Computed values

TaW2Pd(001) surface in P4/nmm by RPBE (remark: on (001), O next to Pd, H to Pd and Ta) -> DFT-RPBE energy of side-by-side H2O dissociation products 0.25 eV
ZnSc5Nb6O24 in P-1 by r²SCAN (remark: the magnetic order is undecided) -> max. atomic moment 0.73 μ_B, net magnetization 0.03 T, energy gain of the FM state over the most stable alternative spin configuration 0.0 meV per magnetic atom
FeZn2 in P4/mmm by r²SCAN -> shear modulus 42 GPa, Young's modulus E 110 GPa
K2CaBr4 in Pbam by r2SCAN+rVV10 -> computed Eg 4.93 eV